{"compound": "szmikite (MnSO4·H2O)", "method": "r2SCAN+U", "electron effective mass m* [m_e]": 0.52}
{"compound": "monoclinic Br4Cl2K2V", "space_group": "C2/m", "method": "r2SCAN+U+rVV10", "electron effective mass m* [m_e]": 2.90}
{"compound": "monoclinic Ac2PaS6Tl2", "space_group": "C2/m", "method": "r2SCAN+rVV10", "electron effective mass m* [m_e]": 2.70}
{"compound": "trigonal AgCl6RbTc", "space_group": "P-31c", "method": "r2SCAN+rVV10", "electron effective mass m* [m_e]": 10.00}
{"compound": "triclinic FH5NO3P", "space_group": "P-1", "method": "r2SCAN+rVV10", "electron effective mass m* [m_e]": 0.53}
{"compound": "monoclinic H7K3Si", "space_group": "C2/m", "method": "DFT (r2SCAN)", "electron effective mass m* [m_e]": 0.71}
{"compound": "rhombohedral CrLi3N3Sr", "space_group": "R-3", "method": "DFT (r2SCAN)", "electron effective mass m* [m_e]": 5.80}
{"compound": "orthorhombic BrO2SbSr", "space_group": "Cmcm", "method": "DFT (r2SCAN)", "electron effective mass m* [m_e]": 0.70}
{"compound": "triclinic C6H13N3O9S2", "space_group": "P-1", "method": "r2SCAN+rVV10", "electron effective mass m* [m_e]": 9.30}
{"compound": "orthorhombic Ba3Br2O5W", "space_group": "Cmcm", "method": "DFT (r2SCAN)", "electron effective mass m* [m_e]": 3.00}
{"compound": "tetragonal Co5Sb5V4", "space_group": "I-4", "method": "DFT (r2SCAN)", "electron effective mass m* [m_e]": 2.10}
{"compound": "monoclinic AgCl6CsY", "space_group": "C2", "method": "r2SCAN+rVV10", "electron effective mass m* [m_e]": 22.00}
{"compound": "tetragonal Fr4Se4Zr", "space_group": "I-42m", "method": "r2SCAN+rVV10", "electron effective mass m* [m_e]": 0.45}
{"compound": "Y2MoO4(SeO3)2", "space_group": "P-1", "method": "DFT (r2SCAN)", "electron effective mass m* [m_e]": 9.80}
{"compound": "trigonal IrO9Sc2Sr3", "space_group": "P-3m1", "method": "DFT (r2SCAN)", "electron effective mass m* [m_e]": 1.70}
{"compound": "triclinic Li6Mn2O7", "space_group": "P-1", "method": "r2SCAN+U", "electron effective mass m* [m_e]": 9.30}